Simulation summary

rev-vdW-DF2 gives SbAsTe3 in C2/m a formation energy per atom of -0.1 eV atom⁻¹.
DFT (PBEsol) predicts that NbCo3 in I4/mmm has a formation energy per atom of -0.1 eV atom⁻¹. As measured, NbCo3 (phase not stated) has a formation enthalpy of -14.1 kcal/mol, or -0.153 eV/atom (298 K).
DFT (r2SCAN) gives Cu3VSe4 in Pmn21 a formation energy per atom of -0.4 eV atom⁻¹.
PET-OMat-S (machine-learned potential) predicts that Zr3As in I-4 has a formation energy per atom of -0.7 eV atom⁻¹.
DFT (PBEsol) predicts that PbZrP2O8 in C2/m has a formation energy per atom of -2.5 eV atom⁻¹.
AM05 gives Ni2CoAl5 in Imm2 (remark: doubtful: it includes the strain energy of another functional's geometry) a formation energy per atom of -0.4 eV atom⁻¹.
r²SCAN+D4+SOC gives Ga3BN2Sb2 in Pm (remark: doubtful: it includes the strain energy of another functional's geometry) a formation energy per atom of -0.1 eV atom⁻¹.
DFT (r2SCAN) gives SrAgAs in P63/mmc a formation energy per atom of -0.9 eV atom⁻¹.
DFT (r2SCAN) gives HgMg2S2Se in R3m a formation energy per atom of -1.1 eV atom⁻¹.
MACE-MPA-0 (machine-learned potential) gives HfZr2GeO8 in I4/mmm a formation energy per atom of -2.9 eV atom⁻¹.
AM05 predicts that Ti2AuNiCu2In2 in P-4m2 (remark: doubtful: it includes the strain energy of another functional's geometry) has a formation energy per atom of -0.2 eV atom⁻¹.
SevenNet-l3i5 (machine-learned potential) predicts that Ti2Ir in Fd-3m has a formation energy per atom of -0.7 eV atom⁻¹.
DFT (r2SCAN) predicts that K2Mg2SbBi in P4mm has a formation energy per atom of -0.7 eV atom⁻¹.
DFT (PBEsol) gives ScAuPd4 in F-43m a formation energy per atom of -0.5 eV atom⁻¹.
PET-OMat-S (machine-learned potential) gives LiMn2Rh3 in P4/mmm a formation energy per atom of -0.2 eV atom⁻¹.
RPA@r²SCAN gives TiS2O6 in P-3m1 a formation energy per atom of -1.7 eV atom⁻¹.
hybrid DFT (HSE06) gives hexagonal uranium(V,VI) oxide (Amm2 starting geometry) (remark: doubtful: it includes the strain energy of another functional's geometry) a formation energy per atom of -3.4 eV atom⁻¹. Experiment gives U3O8 (orthorhombic, Amm2) a formation enthalpy of -3574.8 kJ/mol (298 K).
DFT (r2SCAN) gives Fe3Pt in P4/mmm (remark: doubtful: it includes the strain energy of another functional's geometry) a formation energy per atom of -0.2 eV atom⁻¹.
PET-OMat-S (machine-learned potential) predicts that VReFe4 in F-43m has a formation energy per atom of 0.0 eV atom⁻¹.
DFT (r2SCAN) gives BAl2Sb2As in P3m1 a formation energy per atom of 0.2 eV atom⁻¹.
rSCAN gives trisodium hexafluoroaluminate in I4/mmm (remark: doubtful: it includes the strain energy of another functional's geometry) a formation energy per atom of -3.2 eV atom⁻¹. Experiment gives Na3AlF6 (P21/c) a formation enthalpy of -3305.4 kJ/mol (298 K).
rev-vdW-DF2 predicts that Ge3S4Te2 in P-3m1 has a formation energy per atom of -0.2 eV atom⁻¹.
DFT (r2SCAN) predicts that SrPtNi4 in P-6m2 (remark: doubtful) has a formation energy per atom of -0.1 eV atom⁻¹.
DFT (PBEsol) gives high quartz (silicon dioxide) a formation energy per atom of -2.8 eV atom⁻¹. Experiment gives SiO2 (cristobalite) a formation enthalpy of -909.5 kJ/mol (298 K).